* MnFeNi6 (P4/mmm): SevenNet-l3i5 (machine-learned potential) volume 11.1 Å³/atom
* NaBaGaF6 (P312): PBE VRH shear modulus G 20.56 GPa, Young's modulus (Voigt–Reuss–Hill average) 53.91 GPa, elastic stiffness coefficient c11 73.99 GPa, elastic stiffness coefficient c12 36.72 GPa, elastic stiffness coefficient c13 35.98 GPa